DFT results

Formula; Space group; System; Theory; Remark; Result
cubic AlRh; Pm-3m, #221; freestanding NW (wire axis ∥ [110], D = 0.49 nm), Al3Rh3 per period, 6 atoms in total; RPBE on rescaled r2SCAN geometries; -; electronic DOS per atom at the Fermi energy (smearing applied, Fermi energy in the bandgap) 0.0476 states/(eV atom)
orthorhombic NiSi; Pnma, #62; free-standing (100) nanofilm (thickness 0.51 nm), 8-atomic-layer slab, both surfaces Si-terminated, unrelaxed spacing of 0.87 Å to the subsurface Ni layer, T = 300 K, transport along [010]; PBEsol on rescaled r2SCAN geometries; not checked against measurements; "ballistic conductance per unit width at E − E_F = -0.2 eV 7.30 G₀/nm; ballistic conductance per unit width at E − E_F = -0.1 eV 6.97 G₀/nm; ballistic conductance per unit width at E − E_F = +0.1 eV 5.62 G₀/nm; ballistic conductance per unit width at E − E_F = +0.2 eV 6.54 G₀/nm"
amorphous InGaZnO4; -; "O atom (bonded to 1 In, 1 Ga and 2 Zn; 2.72 Å from the defect) at an O vacancy holding two H (charge +2; as one H on metal and a hydroxyl; the missing O was bonded to 1 In and 2 Ga; nearest metals Ga at 1.9 Å, Ga at 2.1 Å, In at 2.3 Å, Zn at 2.9 Å and Zn at 3.1 Å)"; r2SCAN; "such values missed their lab check; a learned potential made the glass; includes a lasting rearrangement of the glass"; "nuclear quadrupole coupling constant C_Q of ¹⁷O -2.34 MHz; η_Q 0.39"
polar orthorhombic (Pca21) HfO2 with In on 6.25% of the cation sites and Nb on 6.25% of the cation sites; -; stress-free, one quasi-random Hf28In2Nb2O64 cell, uniform polarization reversal with oxygen crossing the cation planes, through Pbcm; PBEsol; "the same calculation in r2SCAN+rVV10 missed its lab check; real films switch at far lower fields"; "forward-switching intrinsic E_c, from the steepest gradient of the energy–polarization path 17.5 MV/cm; intrinsic coercive field for backward switching, from the steepest slope of the energy path 17.1 MV/cm"
Σ41 (910)[001] symmetric tilt grain boundary in bcc W; -; -; r2SCAN; "not checked against measurements; may depend on the cell's size"; W_sep (to plain, relaxed crystal faces) 6.68 J m⁻²
reaction Ru(Me-amd)2* + O* → Ru(Me-amd)* + CH3NC(CH3)(O)NCH3* on Ru(0001); -; Me-amd: N,N'-dimethylacetamidinate; r2SCAN+rVV10//rev-vdW-DF2; "the same calculation in rev-vdW-DF2 missed its lab check; the saddle is only one stage's, and another may be higher; the barrier may be too low, as DFT didn't follow the whole path; DFT didn't follow the whole path"; E_a relative to separately adsorbed reactants 2.40 eV
COOH* dissociation into CO* and OH* on the Co/Si-terminated CoSi2(110) surface; -; -; r2SCAN+rVV10//rev-vdW-DF2; not checked against measurements; reaction energy with each species adsorbed separately -1.09 eV
gas-phase dissociative ionization e⁻ + GeMeI2 → GeMeI + I⁺ + 2 e⁻; -; -; ωB97M-V//ωB97X-D3(BJ); not checked against measurements; thermodynamic energy threshold E_thr at 0 K 11.67 eV
6-atom Mo cluster on hydroxylated monoclinic HfO2(-111), with 2.3 terminal OH and 2.3 bridging OH per nm²; -; adsorbed without reacting with the surface; rev-vdW-DF2; "the same calculation in r2SCAN+rVV10 missed its lab check; rests on an intact structure that is metastable against reacting with the surface; the flat form isn't level"; energy of the heaped or upright form less the flat-lying form -2.22 eV
post-reactive complex in the gas-phase reaction of Pt(CH2CHCH2)2 with N2H4 to give Pt(CH2CHCH2)(NH2NH) and CH3CHCH2; -; spin singlet; ωB97M-V//ωB97X-D3(BJ); not checked against measurements; enthalpy minus the summed enthalpies of the isolated reactants, all at 298 K 2.4 kJ mol⁻¹
(101)-oriented alpha-cristobalite SiO2 with 4.9 Q3 Si-OH surface sites per nm²; -; "band of the antisymmetric deformation of CH3 bonded to C (mixed with the scissor of CH2 bonded to C and N; antisymmetric deformation of CH3 bonded to N; 8 modes per cell) at the reacting site after the step O-H* + Hf(NEtMe)4 → O-Hf(NEtMe)3* + HNEtMe, cell area 1.6 nm²"; rev-vdW-DF2; "not checked against measurements; the product may have lower forms"; infrared intensity per cell for polarization perpendicular to the surface 7.3 km/mol
GaAs; F-43m; Ga on As's site at the Ga core of the 90° Shockley partial, Burgers vector 1/6⟨112⟩, line along ⟨110⟩, glide plane (111), core structure: glide set, with the double-period reconstruction, one defect per 16.0 Å of line; dielectric-dependent r2SCAN hybrid on r2SCAN geometries; the same calculation in r2SCAN missed its lab check in Si; E_b to the dislocation (E_b > 0 attractive), E_F at midgap, q_core = 0, q_bulk = -1 1.21 eV
cubic InP; F-43m, #216; In-site Sb at the (111) ISF, charge q = 0, vs. the same site in the bulk crystal; r2SCAN (VASP); not checked against measurements; "segregation energy in a hexagonally stacked layer 0.4 Å from the fault centre towards the cation face -0.103 eV; site energy at 3.0 Å from the fault center toward the anion face (hexagonal stacking) -0.026 eV; site energy at 3.9 Å from the fault center toward the cation face (cubic stacking) -0.070 eV; site energy at 10.7 Å from the fault center toward the cation face (cubic stacking) -0.002 eV"
SiH(NMe2)3 adsorbed on bare Cu(111); -; coverage 1.14 per nm², intact; r2SCAN+rVV10; -; "Bader charge on the adsorbate (net, positive for electron loss) 0.08 e; work function shift upon adsorption -1.38 eV"
non-polar Pbcn phase of HfO2 with 6.25% of the cations replaced by Ce; -; in-plane lattice fixed to the polar phase's (111) plane at +3% biaxial strain, most stable orientation of this phase, one Hf30Ce2O64 special quasirandom structure; HSE06 on r2SCAN+rVV10 geometries; not checked against measurements; energy referenced to the polar Pca21 film -20.2 meV per formula unit
Sn substituting for Ti at the (011) twin boundary in C54 TiSi2; -; 0.88 solute atoms per nm², with a the shortest axis and c the longest; r2SCAN; -; "shortest tin-silicon distance 2.79 Å; shortest tin-titanium distance 2.94 Å; Bader-analysis charge state of the tin solute (negative = electrons gained) 0.28 e; Δδ_n (normal expansion, relative to clean GB) 0.04 Å"
wurtzite AlN with Y on 8.33% of the cation sites; -; (0001) film at +1% biaxial strain, one quasi-random Al44Y4N48 cell; r2SCAN; the same calculation in r2SCAN+rVV10 missed its lab check; "high-frequency dielectric constant perpendicular to the c axis 4.46; extraordinary component of the high-frequency dielectric tensor, E ∥ c 4.62"
amorphous multicomponent oxide with In, Ga and Zn cations in a mole ratio of 2:1:2; -; O atom (bonded to 2 Ga and 1 Zn at 1.84 to 1.96 Å), quenched sample no. 3, free of defects; r2SCAN; "such values missed their lab check; a learned potential made the glass"; "nuclear quadrupole coupling constant C_Q of ¹⁷O 4.49 MHz; η_Q 0.56"
Si; -; gold-hydrogen pair (Au(Si)–H(i)), charge +1, C1 symmetry, atom: the defect's H, with 1 Si and 1 Au as neighbours; r2SCAN; -; Si–H–Au bond angle 98 °
the reaction SiCl2F2* → SiClF2* + Cl* on Ni-terminated δ-Ni2Si(100) (axes b < a < c); -; -; harmonic transition-state theory on optB88-vdW//rev-vdW-DF2; the same calculation in rev-vdW-DF2 missed its lab check on barriers; "log10(k_f/s⁻¹) at 200 °C 9.3; log10(k_f/s⁻¹) at 300 °C 9.8; log10(k_f/s⁻¹) at 400 °C 10.2; log10 of the reverse rate constant in s⁻¹ at 300 °C, per site at unit coverages 0.1; reactive sticking coefficient at 300 °C (log10) -0.6"
Si40C44H60 model of a-SiC:H at 42 at% H; -; reaction Si-H + H2 → Si-H + H2 of one molecule with one Si-H bond, single site chosen for low TS energy, bond length: 1.47 Å, attacked Si coordination: 1 H + 3 C, leaving H coordination: 1 Si; r2SCAN+rVV10; the glass is a bond-switching model; "theoretical zone-centre energy gap of the cell prior to the molecule's arrival 3.07 eV; theoretical Γ-point electronic gap of the cell in the initial state (molecule in place, not yet reacted) 3.08 eV; theoretical transition-state band gap at Γ 3.04 eV; theoretical HOMO–LUMO gap of the product cell at Γ 3.07 eV"
In dangling bond (back-bonded to two As and one O) near the HfO2/In-terminated InAs(001) interface; -; 0.3 Å into the InAs from interface 1, the upper cation-terminated (001) face of InAs against HfO2, total charge 0, reaction: In• + HF → In-F + H; HSE06; "one path at one site in one model; the start was held apart, and is no minimum; the released atom ends up bonded, not free; the path dips below its start; not checked against measurements"; "activation barrier in the forward direction 0.49 eV; reaction energy, ΔE -0.37 eV"
bare ZrN(100); -; etch step HBr(g) → Br (on 1 Zr) + H (on 1 N) (HBr splitting its H-Br bond, starting over Zr and N), 1.36 nm² cell; r2SCAN+rVV10; "not checked against measurements; no saddle was found"; E_TS − E_IS 0.00 eV
amorphous multicomponent oxide with In, Ga and Zn cations in a mole ratio of 10:1:1; -; "O atom (of a hydroxyl; neighbours Zn at 2.08 Å (which has 4 O), In at 2.18 Å (5 O), In at 2.35 Å (6 O); H at 0.985 Å; 0.99 Å from the defect) at interstitial H (charge +1; as a hydroxyl; nearest metals In at 2.5 Å, In at 2.7 Å, Zn at 2.7 Å, In at 2.9 Å and In at 3.1 Å)"; LAK with a full core hole on r2SCAN geometries; "such values missed their lab check; a learned potential made the glass"; "ΔE_onset (O K-edge XAS, relative to the same atom without the defect) 2.41 eV; O K-edge NEXAFS centroid shift referenced to the same atom without the defect 0.63 eV"
dissociative electron attachment to gas-phase RuFCl3 yielding Cl⁻ and RuFCl2; -; -; r2SCAN-D4//ωB97X-D3(BJ); "not checked against measurements; a ground state's spin is unsure"; thermodynamic energy threshold E_thr at 0 K -1.11 eV
4H-SiC; -; native silicon interstitial, 4H polytype, charge 0, Cs symmetry, local vibrational mode: the highest of 4 found about its light atoms, mainly a stretch of C-Si; r2SCAN; further local modes may be missing; "kinetic energy distribution (KED) fraction for one carbon atom 1.77 Å from the defect's silicon 0.65; mode kinetic energy fraction on the defect Si 0.14; fraction of the mode's kinetic energy on a nearby C atom 0.08; E_kin(atom)/E_kin(mode) for one Si at 2.14 Å from the defect Si 0.03"
the gas-phase reaction Al(N(CH3)2)2(Me-amd) → Al(N(CH3)2)2 + Me-amd; -; Me-amd: N,N'-dimethylacetamidinate; a collision-limit estimate on PBE0-D3(BJ) with Lindemann falloff; not checked against measurements; upper-limit log10 k (k in s⁻¹) at 300 °C with 100 Pa of N2 as bath gas -22.6
near-interfacial V_O defect containing 2 added H atoms, a-Al2O3 on a-SiO2; -; 1.2 Å into the a-Al2O3 from interface 1; r2SCAN; "one site in one model; a metastable level in HSE06; the passivant doesn't stay bonded at the defect; includes a wider rearrangement of the stack; an unsure charge correction; the same calculation in HSE06 missed its lab check"; "thermodynamic charge-state transition energy (+4/+3) measured from the valence band top of amorphous Al2O3 2.42 eV; thermodynamic charge-state transition energy (+3/+2) measured from the valence band top of amorphous Al2O3 0.78 eV"
gaseous FeOF2; -; name: difluorooxoiron; PBE0-D3(BJ)//ωB97X-D3(BJ); the triplet is spin-contaminated, so the true gap may differ much; triplet energy relative to the quintet (without ZPE) 0.37 eV
gallium and niobium co-doped ZrO2, monoclinic P21/c polymorph, 6.25% and 6.25% of cation sites respectively; -; cell and ions relaxed to zero stress, single Zr28Ga2Nb2O64 SQS cell; HSE06; not checked against measurements; theoretical band gap (counting any defect levels) 4.76 eV
Al/Ta co-substituted rutile TiO2 (1 Al and 1 Ta per 8 f.u., each replacing one Ti); -; fully strained (110) epilayer on MoO2, lowest-energy configuration sampled, SG Cm; r2SCAN+rVV10; "not checked against measurements; for one orientation of the dopants"; "oxygen character of the valence-band-edge states 0.95; titanium character of the valence-band-edge states 0.05; Ti contribution to the conduction band minimum 0.79; O contribution to the conduction band minimum 0.11; Ta contribution to the conduction band minimum 0.10"
subsurface O_i in TaSi2(10-12) (Si termination); -; most favorable subsurface site in the 2.15–4.3 Å depth range for the most weakly adsorbed atom at a coverage of 4.9 O atoms per nm² (5 per supercell), the rest left on the surface; rev-vdW-DF2; this method missed its lab check on pure metals; energy referenced to oxygen adsorbed on the surface 3.02 eV